Computed values

Within DFT-PBEsol, tetragonal-phase Hf0.5Zr0.5O2 (P42/nmc) with substitutional carbon on 1.56% of the anion sublattice and 1.56% of oxygen sites left empty as compensating vacancies (zero stress, one Hf16Zr16CO62 special quasirandom structure (SQS)) (remark: not checked against measurements; the cell is held, and may deform if free) is found to have a mean optical permittivity of 5.51.
Within r²SCAN+rVV10, trisilylamine adsorbed on aminated monoclinic HfO2(001), with 3.8 bridging NH2 and 3.8 bridging OH per nm² (not dissociated, surface concentration 0.95E14 cm-2) (remark: the surface is metastable, as it has a lower form) is found to have a deformation energy of the surface of 0.86 eV, a deformation energy of the adsorbate of 2.72 eV, an interaction energy of the deformed adsorbate and surface of -4.34 eV and a nonlocal dispersion term of the adsorption energy of -0.53 eV.